DFT results

Formula & Symmetry & System & Method & Remark & E_form [eV] \\
\hline
LiSr4B3N6 & Im-3m & neutral N vacancy, 28-atom cell, from the pure elements & PBEsol & - & 3.86 \\
NaSr3TaO6 & R-3c & neutral Ta-on-Na antisite, 44-atom cell, from the pure elements & r²SCAN+D3(BJ)-ATM & - & 3.66 \\
Pb7STe6 & C2/m & neutral interstitial S (S_{i}), 42-atom supercell, referenced to the pure elements & rVV10 & doubtful: it includes the strain energy of another functional's geometry & 1.04 \\
Al6Ni4CoIr & I4mm & neutral antisite Ni on the Al sublattice (Ni_{Al}) (next to 6 Al, 2 Co, 2 Ir and 4 Ni), 24-atom supercell, referenced to the pure elements & TM & doubtful: it includes the strain energy of another functional's geometry & 1.45 \\